Ag₃Cu₅O₄ (C2) / r2SCAN / mean distance from the Ag site to its first shell of neighbours: 2.252 Å
Ag4TeO5 (P-1), on the lattice of Na4TeO5 / PBEsol (remark: doubtful: the result may have an error that comes from the set-up or the analysis) / mean distance from the Ag site to its first shell of neighbours: 2.457 Å
In3Ag5O4 (Pm) / PBEsol / mean distance from the Ag site to its first shell of neighbours: 2.292 Å